Computed values

With r2SCAN+rVV10//rev-vdW-DF2, we obtain for N(CH$_{3}$)$_{2}$ adsorbed on Mo(111) (slab cell with a surface area of 1.2 nm²) a mean formation energy per adsorbate (0.8 per nm², against CH4(g), NH3(g) and H2(g)) of 0.58 eV, a mean formation energy per adsorbate (1.7 per nm², against CH4(g), NH3(g) and H2(g)) of 0.56 eV, a mean formation energy per adsorbate (2.5 per nm², against CH4(g), NH3(g) and H2(g)) of 0.55 eV, a mean formation energy per adsorbate (3.3 per nm², against CH4(g), NH3(g) and H2(g)) of 0.63 eV, a mean formation energy per adsorbate (4.2 per nm², against CH4(g), NH3(g) and H2(g)) of 0.74 eV and a mean formation energy per adsorbate (5.0 per nm², against CH4(g), NH3(g) and H2(g)) of 0.85 eV.

With RPBE//rev-vdW-DF2, we obtain for atomic I overlayer on the Al-Rh co-terminated (110) face of RhAl (slab cell with a surface area of 1.01 nm²) (remark: not checked against measurements; at best metastable in rev-vdW-DF2) a mean formation energy per adsorbate (8.9 per nm², against I2(g)) of -0.47 eV.

Calculations on an overlayer of CH$_{3}$O on the TiSi$_{2}$(131) slab terminated by both Si and Ti atoms (Strukturbericht C54, bulk axes a < b < c) (slab cell with a surface area of 1.11 nm²) with rev-vdW-DF2 (remark: not checked against measurements; the surface itself rearranges; at best metastable in rev-vdW-DF2; may be far too high, as forms that rebuild the surface were set aside) yield a mean formation energy per adsorbate (12.7 per nm², against CH4(g), H2O(g) and H2(g)) of 0.71 eV and a mean formation energy per adsorbate (13.6 per nm², against CH4(g), H2O(g) and H2(g)) of 0.95 eV.

With r2SCAN+rVV10//rev-vdW-DF2, we obtain for BH adsorbed on Co(0001) (slab cell with a surface area of 0.85 nm²) (remark: not checked against measurements) a mean formation energy per adsorbate (1.2 per nm², against BH3(g) and H2(g)) of -1.02 eV and a mean formation energy per adsorbate (4.7 per nm², against BH3(g) and H2(g)) of -1.53 eV.

Calculations on the Cu(111) surface covered with Me-amd ligands (1.41 nm² cell, Me-amd: N,N'-dimethylacetamidinate) with r2SCAN+rVV10//rev-vdW-DF2 (remark: not checked against measurements) yield a mean formation energy per adsorbate (0.7 per nm², against CH4(g), NH3(g) and H2(g)) of 4.02 eV, a mean formation energy per adsorbate (1.4 per nm², against CH4(g), NH3(g) and H2(g)) of 4.03 eV, a mean formation energy per adsorbate (2.1 per nm², against CH4(g), NH3(g) and H2(g)) of 4.04 eV, a mean formation energy per adsorbate (2.8 per nm², against CH4(g), NH3(g) and H2(g)) of 4.06 eV, a mean formation energy per adsorbate (3.5 per nm², against CH4(g), NH3(g) and H2(g)) of 4.19 eV and a mean formation energy per adsorbate (4.3 per nm², against CH4(g), NH3(g) and H2(g)) of 4.58 eV.

With r2SCAN+rVV10//rev-vdW-DF2, we obtain for O adlayer on the Ir(211) surface (slab cell with a surface area of 1.09 nm²) a mean formation energy per adsorbate (0.9 per nm², against O2(g)) of -2.71 eV, a mean formation energy per adsorbate (3.7 per nm², against O2(g)) of -2.42 eV, a mean formation energy per adsorbate (5.5 per nm², against O2(g)) of -2.12 eV, a mean formation energy per adsorbate (7.3 per nm², against O2(g)) of -1.95 eV, a mean formation energy per adsorbate (9.1 per nm², against O2(g)) of -1.80 eV and a mean formation energy per adsorbate (11.0 per nm², against O2(g)) of -1.75 eV.

With RPBE//rev-vdW-DF2, we obtain for an adlayer of NH on the Si termination of Mo$_{5}$Si$_{3}$(110) (slab cell with a surface area of 1.01 nm²) (remark: not checked against measurements; the surface itself rearranges; at best metastable in rev-vdW-DF2) a mean formation energy per adsorbate (19.9 per nm², against NH3(g) and H2(g)) of 0.71 eV.

With rev-vdW-DF2, we obtain for adsorbed CHC on the Hf/N-terminated (100) surface of HfN (slab cell with a surface area of 1.03 nm²) (remark: not checked against measurements) a mean formation energy per adsorbate (2.9 per nm², against CH4(g) and H2(g)) of 3.16 eV, a mean formation energy per adsorbate (4.9 per nm², against CH4(g) and H2(g)) of 3.23 eV, a mean formation energy per adsorbate (5.8 per nm², against CH4(g) and H2(g)) of 3.24 eV and a mean formation energy per adsorbate (6.8 per nm², against CH4(g) and H2(g)) of 3.27 eV.

Calculations on C/MoSi$_{2}$(110) (atomic adlayer, tetragonal substrate, Mo/Si termination) (slab cell with a surface area of 1.25 nm²) with rev-vdW-DF2 (remark: not checked against measurements) yield a mean formation energy per adsorbate (0.8 per nm², against CH4(g) and H2(g)) of 1.41 eV, a mean formation energy per adsorbate (2.4 per nm², against CH4(g) and H2(g)) of 1.49 eV and a mean formation energy per adsorbate (4.0 per nm², against CH4(g) and H2(g)) of 1.80 eV.

With RPBE//rev-vdW-DF2, we obtain for an adlayer of atomic O on Ni(111) (0.85 nm² cell) (remark: not checked against measurements; a forced packing, past saturation) a mean formation energy per adsorbate (18.9 per nm², against O2(g)) of -0.41 eV.

Calculations on surface-bound CHC on the Ni-terminated (100) plane of delta-phase Ni$_{2}$Si (unit-cell axes b < a < c) (slab cell with a surface area of 1.05 nm²) with rev-vdW-DF2 (remark: not checked against measurements) yield a mean formation energy per adsorbate (1.0 per nm², against CH4(g) and H2(g)) of 3.24 eV, a mean formation energy per adsorbate (1.9 per nm², against CH4(g) and H2(g)) of 3.23 eV, a mean formation energy per adsorbate (2.9 per nm², against CH4(g) and H2(g)) of 3.24 eV, a mean formation energy per adsorbate (3.8 per nm², against CH4(g) and H2(g)) of 3.25 eV, a mean formation energy per adsorbate (4.8 per nm², against CH4(g) and H2(g)) of 3.37 eV and a mean formation energy per adsorbate (5.7 per nm², against CH4(g) and H2(g)) of 3.45 eV.

Calculations on atomic H overlayer on the Si-Ti co-terminated (0001) face of Ti$_{5}$Si$_{3}$ (slab cell with a surface area of 1.44 nm²) with RPBE//rev-vdW-DF2 (remark: not checked against measurements; its magnetic state may differ from rev-vdW-DF2's; the program warned about an electronic state) yield a mean formation energy per adsorbate (0.7 per nm², against H2(g)) of -1.17 eV and a mean formation energy per adsorbate (20.8 per nm², against H2(g)) of -0.12 eV.

With rev-vdW-DF2, we obtain for atomic Cl overlayer on the Al-Ir co-terminated (110) face of IrAl (slab cell with a surface area of 1.02 nm²) (remark: not checked against measurements) a mean formation energy per adsorbate (1.0 per nm², against Cl2(g)) of -1.89 eV, a mean formation energy per adsorbate (2.9 per nm², against Cl2(g)) of -1.94 eV, a mean formation energy per adsorbate (4.9 per nm², against Cl2(g)) of -1.94 eV, a mean formation energy per adsorbate (5.9 per nm², against Cl2(g)) of -1.95 eV, a mean formation energy per adsorbate (6.8 per nm², against Cl2(g)) of -1.92 eV and a mean formation energy per adsorbate (7.8 per nm², against Cl2(g)) of -1.90 eV.

With optB88-vdW//rev-vdW-DF2, we obtain for atomic Cl overlayer on the Co-Si co-terminated (100) face of CoSi (slab cell with a surface area of 1.17 nm²) (remark: not checked against measurements; the surface itself rearranges; at best metastable in rev-vdW-DF2; lies above a mixture of thinner and denser layers in rev-vdW-DF2; may be far too high, as forms that rebuild the surface were set aside) a mean formation energy per adsorbate (11.9 per nm², against Cl2(g)) of -1.26 eV.

With r2SCAN+rVV10//rev-vdW-DF2, we obtain for layer of Cl adatoms on the Al-terminated (110) surface of Al$_{3}$Ta (slab cell with a surface area of 1.4 nm²) (remark: not checked against measurements; the surface itself rearranges; at best metastable in rev-vdW-DF2; lies above a mixture of thinner and denser layers in rev-vdW-DF2; may be far too high, as forms that rebuild the surface were set aside) a mean formation energy per adsorbate (10.8 per nm², against Cl2(g)) of -2.08 eV and a mean formation energy per adsorbate (11.5 per nm², against Cl2(g)) of -2.00 eV.

Calculations on an adlayer of CH3O on N/Ti-terminated TiN(100) (1.07 nm² cell) with rev-vdW-DF2 (remark: not checked against measurements; the surface itself rearranges; a forced packing, past saturation) yield a mean formation energy per adsorbate (12.1 per nm², against CH4(g), H2O(g) and H2(g)) of 0.77 eV.